AlF3, recoiling F atom, α-AlF3 structure, bonded to 2 Al, 176-atom cell at 0 K, kicked about 3° off [-1010], 78° from pointing at a bonded neighbour, on a line that passes 0.2 Å from the F atom 3.4 Å ahead, one trajectory after a recoil of 20.6 eV; PBEsol on r2SCAN geometries (remark: not checked against measurements); maximum potential energy along the trajectory relative to the perfect crystal: 13.64 eV
unterminated amorphous InGaZnO4, one impact of a neutral 5 eV F atom, incident normal to the surface, aimed at a point 0.1 Å from the highest In atom, on a line 1.69 Å from O at the top and 0.10 Å from In 1.2 Å under the top, slab at 0 K; r2SCAN molecular dynamics (remark: the total energy wasn't well conserved; one trajectory, not a mean; a learned potential made the glass); final kinetic energy of the remaining atoms after 182 fs: 1.86 eV; end-of-run PE gain (after 182 fs): 2.60 eV; energy transferred to the surrounding solid, modelled by damping, over the full 182 fs trajectory: 0.09 eV
Ru(0001), with a quarter layer of O in hcp hollows (2×2), Cl atom (in Cl4W; bonded to W, and to 2 Ru of the surface; Cl-W 2.75 Å, Cl-surface Ru 2.52 Å) of reacted WCl6 (split into Cl4W (on O and Ru) and 2 × Cl (on Ru)), coverage 0.99 per nm²; r2SCAN+rVV10 (remark: other products may be lower); height above the topmost non-hydrogen atom of the adsorbate-free surface: 1.0 Å
glassy In2O3, O atom (bonded to 4 In; to 3 In without the defect; 2.64 Å from the defect) at interstitial H (charge -1; as H on metal; nearest metals In at 2.0 Å, In at 2.1 Å, In at 2.4 Å, In at 2.8 Å and In at 3.3 Å); HSE06 on r2SCAN geometries (remark: such values missed their lab check; a learned potential made the glass; usually not the lowest form at this charge; the sign means little, as η is near 1); ¹⁷O quadrupole coupling C_Q (eQV_zz/h): -3.26 MHz
rutile tin dioxide (P42/mnm), iron on the tin site (Fe_Sn), N↑ − N↓ equivalent to 4 μB at q = 0 and 5 μB at q = -1; DD-r2SCAN; acceptor level (0/−1) above Ev: 1.14 eV; acceptor level (0/−1) below Ec: 2.85 eV
hydroxyl-terminated α-Al2O3(0001) at a bridging OH coverage of 15.3 nm⁻², Si atom (in Cl4Si2; bonded to 3 Cl and Si) of the adsorbed product of the step O-H* + O-Si(SiCl3)Cl2* → (O)2Si(SiCl3)Cl* + HCl (earlier: Si2Cl6 binds at O-H and loses Cl as HCl; SiCl3 = trichlorosilyl), coverage 0.73 × 10¹⁴ cm⁻²; r2SCAN ΔSCF on r2SCAN+rVV10 geometries (remark: its lab check passed, but had no case like this; the product may have lower forms); BE(Si 2p3/2) relative to E_vac of the surface prior to adsorption (single-line experimental calibration): 107.04 eV
adsorbed V monomer on ML 1T-ZrS2; HSE06//r2SCAN+rVV10 (remark: the same calculation in r2SCAN+rVV10 missed its lab check on barriers; the program warned about an electronic state; may depend on the cell and k-mesh; assumes that the spin changes freely along the path); surface migration energy by the hopping mechanism, easiest direction: 0.704 eV
rhombohedral lanthanum aluminate, copper on the aluminum site (Cu_Al), N↑ − N↓ equivalent to 1 μB at q = +1 and 2 μB at q = 0; DD-r2SCAN (remark: from an extrapolated curve; such barriers missed their lab check, and real ones can be far lower); classical hole capture barrier at charge 0 from the configuration coordinate diagram: 0.04 eV; Marcus barrier height for hole trapping at the defect with charge 0: 0.06 eV
Ag diffusion along the coincidence interface of Ir(111) with Ti-terminated TiN(111), matched at 16:13 surface cells, rotated by 13.9°, TiN strained by 0.8% and 0.8%; DFT (r2SCAN) (remark: this method missed its lab check; an idealized interface; metastable, as the host can rebuild around the defect); segregation energy referenced to the solute's lowest-energy site in bulk Ir (negative values favor segregation): -0.42 eV
the reaction AlH(iPr-amd)* → AlH* + iPr-amd* on Co(0001), iPr-amd: N,N'-diisopropylacetamidinate; r2SCAN+rVV10//rev-vdW-DF2 (remark: this method puts whole depositions too far uphill; its magnetic state may differ from rev-vdW-DF2's); reaction energy for separately adsorbed reactants and products: -0.07 eV
alpha-quartz SiO2 (P3221), N on O's site next to S on O's site, charge 0, spin 1/2, about C1 symmetry, nucleus: Si with 3 O at 1.60 to 1.61 Å and 1 S at 2.09 Å, 4.33 Å from the atom with the most spin; r2SCAN on HSE06 geometries; net unpaired spin inside the atomic Voronoi polyhedron: 0.012 electrons
amorphous In-Ga oxide (In:Ga = 2:1), In atom (with a share of the trapped electrons; neighbours O at 2.18, 2.18, 2.18 and 2.21 Å; nearest metal In at 2.82 Å; 1.88 Å from the defect) at an O vacancy with one H 2.6 Å away (charge -1; as H on metal; the missing O was bonded to 2 In and 1 Ga; the metals nearest to the vacant site are In at 1.4 Å, In at 1.9 Å, Ga at 2.2 Å, In at 3.4 Å and In at 3.4 Å); DFT (r2SCAN) (remark: such values missed their lab check, which had only other elements; a learned potential made the glass; metals trap two of the electrons, and in HSE06 such forms are almost never as stable as charge +1); ¹¹⁵In quadrupolar coupling constant C_Q: 281 MHz; quadrupole asymmetry parameter η: 0.73
Co substituting for Al at the Σ5 (210)[001] symmetric tilt grain boundary in CsCl-type RuAl, 0.84 solute atoms per nm²; DFT-PBEsol (remark: not checked against measurements); lowest segregation energy relative to the same kind of site in bulk RuAl (negative if bound): -0.30 eV
clean Mo(110) surface, surface Mo atom (bonded to 10 Mo, and to F and C of the adsorbate; level with the adsorbate-free surface's top heavy atom; one of 2 alike) beside intact adsorbed CF2, coverage 0.89 × 10¹⁴ cm⁻²; PBEsol ΔSCF on r2SCAN+rVV10 geometries (remark: its lab check passed, but had no case like this; at best metastable, as a reacted form is lower); Mo 3d5/2 core-level binding energy relative to EF (calibrated against one experimental peak): 227.83 eV; EB(Mo 3d5/2) − EB(substrate Mo 3d5/2): -0.07 eV
rutile TiO2 (P42/mnm), Tc on Ti's site, charge +2, spin 1/2, about C2 symmetry, nucleus: Ti with 6 O at 1.93 to 2.07 Å, 3.63 Å from the atom with the most spin, mean of 4 alike; hybrid DFT (HSE06); net unpaired spin inside the atomic Voronoi polyhedron: 0.007 electrons; s contribution to the site's PAW-sphere spin magnetisation: 0.001 electrons; p-orbital spin population in the atom's PAW sphere: 0.001 electrons; d contribution to the site's PAW-sphere spin magnetisation: 0.006 electrons
single Y atom adsorbed on the bare Ta-terminated θ-TaN(0001) surface; transition-state theory on RPBE with rev-vdW-DF2's prefactor (remark: the same calculation in r2SCAN+rVV10 missed its lab check on barriers); jump rate per path along the easiest diffusion direction at 25 °C: 2.8e+10 s⁻¹; jump rate per path along the easiest diffusion direction at 100 °C: 6.4e+10 s⁻¹
hafnon (hafnium silicate), silicon antisite on the hafnium site paired with nitrogen on the oxygen site (Si_Hf–N_O), charge +1, atom: Si with 5 O at 1.82 to 1.93 Å, 1 N at 1.86 Å and 1 Si at 2.63 Å, part of the defect; PBEsol ΔSCF on r2SCAN geometries (remark: such values missed their lab check; the frozen core may make Si's shifts 10 to 20% too large); Si 2p core-level binding energy shift from the defect-free crystal: 1.93 eV
reaction WH2Cp2(g) + 4/3 (CH3)2NNH2(g) → W(s) + 2 cyclo[CH2CH2CH2CHCH](g) + 4/3 CH3NCH2(g) + 2/3 N2(g); r2SCAN+rVV10//rev-vdW-DF2 (remark: this method missed its lab check, putting depositions too far uphill); reaction energy (electronic): -1.78 eV; Gibbs free energy of reaction at 200 °C and 1 bar partial pressure of each gas: -3.17 eV; Gibbs free energy of reaction at 300 °C and 1 bar partial pressure of each gas: -3.46 eV; Gibbs free energy of reaction at 400 °C and 1 bar partial pressure of each gas: -3.75 eV
fully strained Si0.5Ge0.5 epilayer on (001)-oriented silicon, Ge atom (bonded to 3 Si at 2.38 to 2.40 Å and 1 Ge at 2.43 Å; 3.8 Å from the defect's centre; 0.7 Å into the Si0.5Ge0.5 from the interface) at a Ge vacancy (charge 0; 3.5 Å into the Si0.5Ge0.5 from the interface) in a stack; hybrid DFT (HSE06) (remark: one small model of the interface); IAO partial charge on Ge in the ground state: -0.07 e
clean diamond(100)-(2×1) surface with symmetric dimers, B atom (in BCl2; bonded to 2 Cl, and to C of the surface) of reacted BCl3 (split into BCl2 (on C) and Cl (on C)), coverage 0.99 × 10¹⁴ cm⁻²; r2SCAN on r2SCAN+rVV10 geometries (remark: other products may be lower); atoms-in-molecules (AIM) charge on B in the ground state: 2.02 e
the aqueous cleavage of the Si-Si bond of Si(OH)3-SiH2PH2 (a cluster model of phosphorus-doped silicon) by HF, 3 further explicit waters, etchant at 1 mol/L, associative path; r2SCAN-D4/SMD//B3LYP-D4 (remark: this method missed its lab check); ΔGPC relative to isolated reactants (T = 25 °C): -104.7 kJ mol⁻¹
amine-functionalized monoclinic HfO2(001) bearing 3.8 bridging NH2 and 3.8 bridging OH groups per square nanometer, F atom (bonded to B, and to Hf of the surface) of intact adsorbed BF3, coverage 0.95 × 10¹⁴ cm⁻²; PBEsol ΔSCF on r2SCAN+rVV10 geometries (remark: its lab check passed, but had no case like this; the surface is metastable, as it has a lower form); BE(F 1s) relative to E_vac of the surface prior to adsorption (single-line experimental calibration): 690.42 eV
silicon, substitutional selenium impurity paired with a substitutional indium impurity (Se_Si–In_Si), charge 0, spin 1/2, about C3v symmetry, nucleus: Se with 3 Si at 2.48 Å and 1 In at 2.74 Å, part of the defect, 2.48 Å from the atom with the most spin; r2SCAN on HSE06 geometries (remark: probably depends on the cell's size); net unpaired spin inside the atomic Voronoi polyhedron: 0.028 electrons
(0001) face of β-Si3N4 bearing 6.0 NH2 and 6.0 NH per 100 Å², reaction N-H* + Ta(OEt)5 → N-Ta(OEt)4* + EtOH (first ligand exchange), lateral cell size 1.50 nm²; r2SCAN+rVV10; ΔZPE‡ relative to the adsorbed pre-reaction complex: -0.12 eV; zero-point energy of the transition state relative to that of the isolated reactants: -0.10 eV; zero-point correction to the adsorption energy of the unreacted molecule: 0.02 eV; zero-point contribution to the reaction energy, with reactants and products each at infinite separation: -0.02 eV